Computed values

According to ωB97M(2) with measured sublimation enthalpies and rev-vdW-DF2's formation energy of the solid, the reaction 5 Mo(C6H6)2(g) + 3/2 Si2H6(g) → Mo5Si3(s) + 10 C6H6(g) + 9/2 H2(g) (remark: the same calculation in ωB97M-V missed its lab check) has a heat of reaction at 298 K (ΔH) of -10.32 eV.
At the r2SCAN+rVV10 with PBEsol's Born charges and ε∞ level, perovskite-phase BaTiO3 with Ca occupying 1 of the Ba sites and Hf occupying 1 of the Ti sites in 8 formula units (one quasi-random cell, stress-free, space group R3m, pseudocubic axes a ≤ b ≤ c, single domain at 0 K and fixed strain) (remark: this method missed its lab check; the cell is polar, so this may be a frozen ferroelectric's response) shows a smallest principal static dielectric constant εs,min of 30.5, an intermediate principal value of the static permittivity tensor of 59.6 and a maximum principal static relative permittivity of 59.6.